First-principles data

(11-20)-oriented Al5As3PSb surface in R3m, thickness t = 8.2 Å; DFT-LDA; theoretical band gap: 0.92 eV